DFT results

| Crystal | Case | Method | Remark | Isotropic HFCC of ⁸⁹Y [MHz] | Anisotropic ⁸⁹Y hyperfine parameter b (A∥ = a + 2b) [MHz] |
|---|---|---|---|---|---|
| cubic Y2O3 | Ge-vacancy pair (Ge(Y)–V(O)), charge 0, spin 1/2, on the Y site with 6 O at a mean 2.28 Å, about C1 symmetry, nucleus: Y with 5 O at 2.17 to 2.31 Å, 3.71 Å from the atom with the most spin | DD-PBE0 on HSE06 geometries | this charge is never the stable one; the isotropic part lacks core polarization | -22.2 | -2.73 |
| AlN | Sc-Y pair (Sc(Al)–Y(Al)), charge -1, spin 1/2, about C1 symmetry, nucleus: Y with 5 N at 2.15 to 3.00 Å, part of the defect, 3.05 Å from the atom with the most spin | DD-PBE0 on HSE06 geometries | hardly checked against measurements for such a metal; the isotropic part lacks core polarization | -37.1 | -10.9 |
| monoclinic HfO2 | Y-Cu pair (Y(Hf)–Cu(i)), charge +1, spin 1/2, about C1 symmetry, nucleus: Y with 7 O at 2.16 to 2.34 Å, part of the defect, 3.0 Å from the atom with the most spin | r2SCAN on HSE06 geometries | hardly checked against measurements for such a metal; the isotropic part lacks core polarization | 1.34 | 0.05 |